Computed values

Q: What does r2SCAN give for Hf2Sb [#58]?
A: The calculated band gap is 0.00 eV.

Q: What does the study of a defect (r²SCAN, against HSE06's band edges) give for interstitial H in CuZn2GaTe4 [Pmn21]?
A: The defect's formation energy in mid-gap, under the growth that favours it is 1.85 eV.

Task: estimate the PBEsol result for TbIrSi [Pnma].
Answer: bulk modulus 155 GPa

Task: estimate the PBEsol, with faces that a learned potential relaxed and DFT didn't result for Ag2ZnF4 [Pbam].
Answer: formation energy of a 5 nm particle, from slabs that a learned potential relaxed and DFT didn't -1.427 eV per atom

Q: What does r2SCAN give for BaSrTh2Sc4Pt2Ge2N2 [#129]?
A: The density is 7.68 g/cm³, the energy above competing phases is 30 meV/atom, the cohesive energy is 5.61 eV/atom and the states at Fermi level is 0.38 per eV per atom.

Task: estimate the r2SCAN result for TlCu4Ni2Se4 [#12].
Answer: net magnetic moment 0.00 μB per atom

Task: estimate the r²SCAN+rVV10 result for Sc2TeSe2 [#166].
Answer: density 4.73 g/cm³ and cohesive energy 4.98 eV/atom

Q: What does HSE06 give for SrTcO3 [Pnma]?
A: The calculated band gap is 2.69 eV.

Q: What does r²SCAN+rVV10, without spin-orbit coupling, averaged at 300 K, over all directions give for wurtzite aluminium arsenide [#186]?
A: The mean hole mass is 0.81 mₑ.

Q: What does PBEsol give for AcAl2 [#191] (elements: metals) (remark: another defect is cheaper)?
A: The energy of the cheapest swap of two unlike atoms is 3.47 eV.

Q: What does r²SCAN+rVV10 give for CsSc13Hf6S32 [#10]?
A: The net magnetic moment is 0.00 μB per atom.

Task: estimate the r²SCAN, against HSE06's band edges result for Sb on Te's site in MgCdZn2Te4 [I-42m].
Answer: dopant acceptor level above the valence-band top 0.76 eV and defect's deepest level, from the nearer band edge 0.76 eV